First-principles data

C (Fd-3m), Be on C's site next to Be on C's site, charge +1, spin 1/2, about Cs symmetry, nucleus: C with 4 C at 1.51 to 1.56 Å, 1.51 Å from the atom with the most spin
functional: PBEsol on HSE06 geometries
isotropic ¹³C hyperfine coupling constant: -7.28 MHz
dipolar ¹³C hyperfine coupling constant T (A∥ = a$_{iso}$ + 2T): 1.33 MHz
spin-up minus spin-down electron count in the atom's Voronoi cell: 0.005 electrons